Computed values

HfTi3Si4 in P21/m, P21/m-ordered, unlike-pair fraction 40% by PET-MAD-S 1.6 (machine-learned potential) => atomic volume 15.4 Å³ per atom